Simulation summary

Within DFT (LDA), Y$_{2}$Pd$_{2}$In (P4/mbm, No. 127) (remark: doubtful) is found to have an electronic density of states near the Fermi level (within about 0.2 eV) of 0.494 states/eV per atom.